near-interface oxygen vacancy in the Al2O3/As-terminated In0.5Ga0.5As(001) stack, d = 5.2 Å from interface 1 (upper As-terminated In0.5Ga0.5As(001)/a-Al2O3 interface) into amorphous Al2O3, coordinated by 3 Al | r2SCAN (remark: one site in one model; one charge is only metastable; the glass itself may hold the carrier; the same calculation in HSE06 missed its lab check) | transition level above valence band of In0.5Ga0.5As (+1/0): 0.63 eV